At the HSE06 ΔSCF on r2SCAN+rVV10 geometries level, a C atom (in C11H19O2; bonded to 3 H and C; one of 6 alike) of reacted 2,2,6,6-tetramethyl-3,5-heptanedione (enol) (split into C11H19O2 (on Hf) and H (on O)) on hydroxylated monoclinic HfO$_{2}$(-111) surface (2.3 terminal OH/nm², 2.3 bridging OH/nm²) (adsorbed at a surface density of 0.57 × 10¹⁴ per cm²) (remark: not checked against measurements; other products may be lower) shows a core-level C 1s binding-energy shift (relative to C bonded to 3 H and C in gaseous Hthd, a mean over 6 such atoms) of -0.44 eV.

According to HSE06 ΔSCF on r2SCAN+rVV10 geometries, a C atom (bonded to 3 H and C; one of 3 alike) of intact adsorbed Ta(NtBu)(NMe2)3 on hydroxylated α-Al$_{2}$O$_{3}$(0001) (15.3 bridging OH/nm²) (adsorbed at a surface density of 0.73 × 10¹⁴ per cm²) (remark: not checked against measurements) has a core-level C 1s binding-energy shift (relative to C bonded to 3 H and C in gaseous Ta(NtBu)(NMe2)3) of -0.95 eV.

At the PBEsol ΔSCF on r2SCAN+rVV10 geometries level, a C atom (in C5H7CuO2; bonded to O and 2 C; one of 2 alike) of the adsorbed product of the step O-H* + Cu(acac)2 → O-Cu(acac)* + Hacac on OH-terminated α-cristobalite SiO$_{2}$(101) bearing 4.9 single Si–OH groups per square nanometer (adsorbed at a surface density of 0.61 × 10¹⁴ per cm²) (remark: not checked against measurements; the product may have lower forms) shows a C 1s binding energy shift relative to C bonded to 4 H in gas-phase CH$_{4}$ of 1.98 eV.